Calculated properties

When a sheet of Hf2TiS6 is calculated with HSE06, the calculated energy band gap is 1.27 eV.